Q: What does DFT (r2SCAN) give for Y₂NbN₃ (Immm, no. 71)?
A: The density is 6.67 g/cm³, the energy above competing phases is 114 meV/atom, the cohesive energy is 6.48 eV/atom and the states at Fermi level is 0.37 per eV per atom.

Task: estimate the r²SCAN+rVV10 result for chlorine dioxide (P-1, no. 2).
Answer: density 2.46 g/cm³, energy above competing phases 196 meV/atom and cohesive energy 2.25 eV/atom

Task: estimate the r²SCAN+rVV10 result for Sc₇Ru₆N₂ (I4/mmm, no. 139).
Answer: density 7.10 g/cm³, energy above competing phases 132 meV/atom, cohesive energy 6.12 eV/atom and states at Fermi level 0.68 per eV per atom

Q: What does r²SCAN+rVV10 give for BaTi₂SnO₆ (R3m, no. 160)?
A: The density is 5.86 g/cm³, the energy above competing phases is 65 meV/atom and the cohesive energy is 6.25 eV/atom.

Q: What does DFT (r2SCAN) give for NaTlS₂O₆ (R3m, no. 160)?
A: The density is 3.88 g/cm³, the energy above competing phases is 42 meV/atom and the cohesive energy is 4.10 eV/atom.

Q: What does DFT (r2SCAN) give for indium oxybromide (Pmmn, no. 59)?
A: The density is 5.26 g/cm³, the energy above competing phases is -7 meV/atom and the cohesive energy is 3.68 eV/atom.

Task: estimate the r²SCAN+rVV10 result for Bi2InS4I (C2/m).
Answer: density 6.18 g/cm³, energy above competing phases 13 meV/atom and cohesive energy 3.25 eV/atom

Task: estimate the DFT (r2SCAN) result for CePtN (P4/nmm, no. 129).
Answer: density 10.44 g/cm³, energy above competing phases 159 meV/atom, cohesive energy 5.96 eV/atom and states at Fermi level 0.20 per eV per atom

Task: estimate the r²SCAN+rVV10 result for CsTi2OTe2 (P4/mmm).
Answer: density 5.50 g/cm³, energy above competing phases -43 meV/atom, cohesive energy 4.80 eV/atom and states at Fermi level 0.32 per eV per atom

Task: estimate the DFT (r2SCAN) result for thallium indium disulfide (R-3m, no. 166).
Answer: density 6.56 g/cm³, energy above competing phases -18 meV/atom and cohesive energy 3.30 eV/atom

Q: What does r²SCAN+rVV10 give for BaMn2As2 (I4/mmm)?
A: The density is 5.75 g/cm³, the energy above competing phases is -183 meV/atom and the cohesive energy is 4.05 eV/atom.

Task: estimate the r²SCAN+rVV10 result for NaCu₂S₂ (R-3m, no. 166).
Answer: density 4.13 g/cm³, energy above competing phases 34 meV/atom, cohesive energy 3.72 eV/atom and states at Fermi level 0.51 per eV per atom

Q: What does r²SCAN+rVV10 give for ZrTi₂Pt (P4₂/mmc, no. 131)?
A: The density is 9.21 g/cm³, the cohesive energy is 6.09 eV/atom and the states at Fermi level is 0.868 per eV per atom.

Q: What does DFT (PBEsol) give for Li₃Ca₄OsN₄ (Cmmm, no. 65)?
A: The density is 3.83 g/cm³ and the states at Fermi level is 0.34 per eV per atom.

Q: What does DFT (r2SCAN) give for Pb₂OF₂ (P4₂/nmc, no. 137)?
A: The density is 8.08 g/cm³, the energy above competing phases is -12 meV/atom and the cohesive energy is 4.09 eV/atom.
In experiments on Pb2OF2 (P42/nmc), the density is 8.16 g/cm³ (single crystal, measured density).

Q: What does r²SCAN+rVV10 give for magnesium thiogallate (I-42m, no. 121)?
A: The density is 3.21 g/cm³, the energy above competing phases is 28 meV/atom and the cohesive energy is 3.94 eV/atom.

Task: estimate the DFT (PBEsol) result for Ti₂GaN (P6₃/mmc, no. 194).
Answer: density 5.88 g/cm³ and states at Fermi level 0.41 per eV per atom
In the lab, it shows a density of 5.73 g/cm³ (hexagonal, calculated from lattice parameters).

Task: estimate the r²SCAN+rVV10 result for Rb₃TlCl₄ (Im-3m, no. 229).
Answer: density 4.35 g/cm³ and cohesive energy 3.28 eV/atom

Task: estimate the DFT (r2SCAN) result for sodium thioarsenate (P-42₁c, no. 114).
Answer: density 2.56 g/cm³, energy above competing phases -31 meV/atom and cohesive energy 3.17 eV/atom

Task: estimate the DFT (r2SCAN) result for Ba2OTe (P4/nmm).
Answer: density 5.37 g/cm³, energy above competing phases -46 meV/atom and cohesive energy 4.78 eV/atom

Task: estimate the r²SCAN+rVV10 result for Rb2TiPdAs2 (P-4m2).
Answer: density 5.14 g/cm³ and cohesive energy 3.59 eV/atom

Q: What does DFT (r2SCAN) give for Pd₂Hg₂In (P4/mbm, no. 127)?
A: The density is 12.49 g/cm³, the energy above competing phases is 101 meV/atom, the cohesive energy is 2.56 eV/atom and the states at Fermi level is 0.33 per eV per atom.

Q: What does DFT (PBEsol) give for MoSi (Pm-3m)?
A: The density is 7.48 g/cm³ and the states at Fermi level is 1.31 per eV per atom.

Q: What does r²SCAN+rVV10 give for Mg2ScNbO6 (R3)?
A: The density is 4.31 g/cm³, the energy above competing phases is 20 meV/atom and the cohesive energy is 6.42 eV/atom.

Task: estimate the DFT (PBEsol) result for LiHg₂AlCl₆ (P1, no. 1).
Answer: density 4.01 g/cm³

Task: estimate the r²SCAN+rVV10 result for Cs2PdCl5 (P4/mmm).
Answer: density 3.57 g/cm³, energy above competing phases -12 meV/atom, cohesive energy 3.18 eV/atom and states at Fermi level 0.06 per eV per atom

Task: estimate the DFT (r2SCAN) result for KZnAs (P6₃/mmc, no. 194).
Answer: density 3.79 g/cm³, energy above competing phases -103 meV/atom and cohesive energy 2.34 eV/atom

Task: estimate the DFT (r2SCAN) result for Mg₂Ir₃Ge (Cmmm, no. 65).
Answer: density 13.48 g/cm³, energy above competing phases -6 meV/atom, cohesive energy 5.22 eV/atom and states at Fermi level 0.18 per eV per atom

Q: What does DFT (r2SCAN) give for BaSrPt₂ (P-6m2, no. 187)?
A: The density is 8.79 g/cm³, the cohesive energy is 4.68 eV/atom and the states at Fermi level is 0.227 per eV per atom.

Task: estimate the DFT (r2SCAN) result for PbGa2Sb2O7 (R32).
Answer: density 5.69 g/cm³, energy above competing phases 48 meV/atom and cohesive energy 4.41 eV/atom

Q: What does DFT (r2SCAN) give for ScCuSi (P6₃/mmc, no. 194)?
A: The density is 4.77 g/cm³, the energy above competing phases is 40 meV/atom, the cohesive energy is 4.85 eV/atom and the states at Fermi level is 0.39 per eV per atom.
In experiments on ScCuSi (TiNiSi type, Pnma), the density is 4.81 g/cm³ (X-ray density, X-ray diffraction).

Q: What does DFT (r2SCAN) give for BaSrBe₂Si₂ (P-3m1, no. 164)?
A: The density is 3.60 g/cm³, the energy above competing phases is 90 meV/atom, the cohesive energy is 3.74 eV/atom and the states at Fermi level is 0.30 per eV per atom.